Calculated properties

When the reaction BH2Cl* → BHCl* + H* on Ru(0001) is calculated with harmonic transition-state theory on RPBE//rev-vdW-DF2, the log10 of the forward rate constant in s⁻¹ (200 °C) is 12.1, the log10 of the forward rate constant in s⁻¹ (300 °C) is 12.4, the log10 of the forward rate constant in s⁻¹ (400 °C) is 12.6, the log10 of the backward rate constant in s⁻¹ (300 °C, per site at unit coverages) is 11.8 and the log10 of the reaction probability per collision from the gas (300 °C) is 0.0.
We ran harmonic transition-state theory on rev-vdW-DF2 on the step in which adsorbed NH3 and adsorbed O react to give adsorbed NH2 and adsorbed OH on Mo(111) (remark: this method missed its lab check on barriers) and found that its log10 of the forward rate constant in s⁻¹ (200 °C, per site at unit coverages) is 10.2, its log10 of the forward rate constant in s⁻¹ (300 °C, per site at unit coverages) is 10.5, its log10 of the forward rate constant in s⁻¹ (400 °C, per site at unit coverages) is 10.7 and its log10 of the backward rate constant in s⁻¹ (300 °C, per site at unit coverages) is 10.2.
When the step in which adsorbed CCHCHCHCCHCH2CO and adsorbed O react to give adsorbed CCHCHCHCCCH2CO and adsorbed OH on Rh(211) is calculated with harmonic transition-state theory on RPBE//rev-vdW-DF2, the log10 of the forward rate constant in s⁻¹ (200 °C, per site at unit coverages) is -0.8, the log10 of the forward rate constant in s⁻¹ (300 °C, per site at unit coverages) is 1.8, the log10 of the forward rate constant in s⁻¹ (400 °C, per site at unit coverages) is 3.6 and the log10 of the backward rate constant in s⁻¹ (300 °C, per site at unit coverages) is -0.2.
We ran harmonic transition-state theory on RPBE//rev-vdW-DF2 on the elementary step CH2C(CH2)NCHC* → CH2C(CH2)N* + CHC* on Ni-terminated δ-phase Ni2Si(100) (b < a < c setting) (remark: the surface itself rearranges) and found that its log10 of the forward rate constant in s⁻¹ (200 °C) is 1.6, its log10 of the forward rate constant in s⁻¹ (300 °C) is 3.7 and its log10 of the forward rate constant in s⁻¹ (400 °C) is 5.2.
We ran harmonic transition-state theory on RPBE//rev-vdW-DF2 on the decomposition of surface-bound CH3CH2OH to surface-bound CH2CH2OH and H on Ir(111) with 11.6 coadsorbed F atoms per nm² (supercell area of 1.03 nm²) and found that its log10 of the forward rate constant in s⁻¹ (200 °C) is 5.4, its log10 of the forward rate constant in s⁻¹ (300 °C) is 6.6, its log10 of the forward rate constant in s⁻¹ (400 °C) is 7.5 and its log10 of the backward rate constant in s⁻¹ (300 °C, per site at unit coverages) is 8.2.